First-principles data

Calculations on La₂Pd₅Pt₅ (Pmmm) with r2SCAN yield an interband part of Im ε(ω) at a photon energy of 0.5 eV of 55, an interband part of Im ε(ω) at a photon energy of 0.75 eV of 24, an interband part of Im ε(ω) at a photon energy of 1 eV of 32, an interband part of Im ε(ω) at a photon energy of 1.25 eV of 34, an interband part of Im ε(ω) at a photon energy of 1.5 eV of 34 and an interband part of Im ε(ω) at a photon energy of 2 eV of 24.